Mn-Pt-Al compound MnPt2Al [#123], (110) slab, 4.0 Å film by r²SCAN (remark: not the ground state) -> net magnetization 1.15 μB per atom
CdInPSe, (11-20) film, about 8 Å thick (on the ordered crystal's own axes), with As for the outermost P by HISS -> theoretical energy gap 2.38 eV
B2 PtAl by BLYP -> DOS within ~0.4 eV of EF 0.337 states/eV per atom
Sr-Pd-Al compound SrPdAl3, film, in (100) orientation,, about 13 Å thick, with Sn for the outermost Al by HISS -> theoretical energy gap 0.00 eV
minium (Pb3O4) by r²SCAN -> formation enthalpy -1.17 eV/atom [observed: formation enthalpy -718.4 kJ/mol (298.15 K)]
LiSrBi [P4/nmm] by r²SCAN -> B0 32 GPa
Cd8SeTe7 [#160], Cl at the Te position (site 5 of 7), 14.3% Cl by HSE06 (remark: doubtful: the moment doesn't fit the electron count, so bands are partly filled on this k-mesh) -> theoretical E_LUMO − E_HOMO 0.000 eV, net spin magnetization integrated over the cell 0.778 μ_B, largest single-site spin moment (m_max) 0.194 μ_B
Cd3HgS3Te [#25] by LDA (remark: doubtful: it includes the strain energy of another functional's geometry) -> formation enthalpy -0.48 eV/atom
SeS [P212121], Sb substituting for Se (site 2 of 2), 1 in 16 by HSE06+D3(BJ) (remark: doubtful: it includes the strain energy of another functional's geometry) -> ΔE_sub 0.37 eV
TaO2F [#46], W at the Ta position, 1 in 8 by HSE06 (remark: doubtful: it includes the strain energy of another functional's geometry) -> ΔE_sub 4.08 eV
scandium zirconium tantalum oxide (ScZrTaO6) [#102], neutral Ta-site vacancy, 36-atom cell by PBEsol -> net spin magnetization integrated over the cell 5 μ_B, largest single-site spin moment (m_max) 0.953 μ_B
Ir-Rh-Ni compound Ir4Rh5Ni [#123] by HSE06 -> DOS within ~0.2 eV of EF 0.763 states/eV per atom, degree of spin polarisation around EF -4.65 %, largest single-site spin moment (m_max) 1.197 μ_B
Zr2O [P-3m1], (11-20) surface, 4.9 Å film by PBEsol -> electron work function 3.14 eV
magnesium cobalt fluoride (MgCoF5) [#15], neutral Co-site vacancy, 28-atom cell, from the pure elements by r²SCAN (remark: not the ground state) -> formation enthalpy 10.20 eV
barium magnesium bismuth hydride (BaMgBiH) [#129], (100) slab, 9.4 Å film by r2SCAN+SOC (remark: doubtful: it includes the strain energy of another functional's geometry) -> γ_surf 0.60 J/m2
calcium indium aluminum sulfide (CaInAlS4) [#63] by r²SCAN -> cell parameter a 7.553 angstrom, b-axis length 11.59 angstrom, unit-cell edge length c 7.733 angstrom
Ti2NbAl3 [P-3m1], (11-20) surface, 4.5 Å film by BEEF-vdW (remark: doubtful: it includes the strain energy of another functional's geometry) -> γ_surf 1.67 J/m2
Ta-W compound Ta2W [#139] by PET-OMat-S (machine-learned potential) -> formation enthalpy -0.07 eV/atom
Ta-In compound Ta3In [#223], neutral Ta-site vacancy, 32-atom cell by HISS -> DOS within ~0.4 eV of EF 0.824 states/eV per atom
cesium nickel chloride (Cs2NiCl5) [#107], neutral Cs-site vacancy, 32-atom cell, from the pure elements by HSE06 (remark: doubtful: it includes the strain energy of another functional's geometry) -> formation enthalpy 5.98 eV
Ac2SH4 [#166], neutral Ac-site vacancy, 49-atom cell by DD-r2SCANH -> theoretical E_LUMO − E_HOMO 1.592 eV, net spin magnetization integrated over the cell 3 μ_B, largest single-site spin moment (m_max) 0.088 μ_B
hafnium zirconium niobium nitride (Hf2ZrNbN4) [#166] by PET-OMat-S (machine-learned potential) -> formation enthalpy -1.62 eV/atom
NbO2I [Pnma], sheet, 1 layer by rev-vdW-DF2 -> formation enthalpy -2.25 eV/atom
WMo2S3Se3 [P3m1], V substituting for Mo (next to 3 S and 3 Se), 1 in 8 by LDA (remark: doubtful: it includes the strain energy of another functional's geometry) -> ΔE_sub 0.01 eV